otherwise hydrogen-terminated Si(001) 2x1 surface with rebonded SB-type steps, reaction SiHCl3(g) → SiHCl2* + Cl* (dissociative adsorption) at the two atoms of the upper terrace's last dimer (bare Si and bare Si), 4.73 nm² surface cell by transition-state theory on r2SCAN+rVV10 (remark: this method missed its lab check on barriers; a bare dimer is flat rather than buckled in some state) -> log10 of the rate constant of crossing the barrier in s⁻¹ (from the adsorbed state, 800 °C) 10.4, log10 of the rate constant of crossing the barrier in s⁻¹ (from the adsorbed state, 1000 °C) 10.5
otherwise clean Si0.5Ge0.5(001)(2×1) of an unrelaxed epilayer lattice-locked to silicon, −2.0% biaxial strain, reaction SiH2Cl* → SiHCl* + H* (decomposition of an adsorbed fragment; the group's H moves to a surface Si atom that is two bonds from its site, and its Si atom bonds to a surface Ge atom that is two bonds from its site) at the two atoms of one dimer (Si-SiH2Cl and Si-Cl), 2.36 nm² surface cell by transition-state theory on HSE06-D3(BJ)//r2SCAN+rVV10 (remark: r2SCAN+rVV10 missed its lab check on barriers; a state with two lone dangling bonds may have a lower, spin-polarized form; one random arrangement of the alloy; the saddle may be that of another motion) -> log10 of the rate constant of crossing the barrier in s⁻¹ (400 °C) 6.2, log10 of the rate constant of crossing the barrier in s⁻¹ (600 °C) 7.6, log10 of the rate constant of crossing the barrier in s⁻¹ (800 °C) 8.5, log10 of the rate constant of crossing the barrier in s⁻¹ (1000 °C) 9.1
α-quartz SiO2(0001) with a surface F density of 9.7 nm⁻², etch step (*O)2SiF2 + HF(g) + HF(g) → (*O)SiF3 + *OH + HF(g) (HF breaking the Si-O back bond, with a second HF as the proton's relay), 1.44 nm² surface cell by transition-state theory on r2SCAN+rVV10 (remark: this method missed its lab check on barriers) -> log10 of the rate constant of crossing the barrier in s⁻¹ (from the adsorbed state, 25 °C) -2.8, log10 of the rate constant of crossing the barrier in s⁻¹ (from the adsorbed state, 250 °C) 2.6, log10 of the rate constant of crossing the barrier in s⁻¹ (from the adsorbed state, 600 °C) 5.4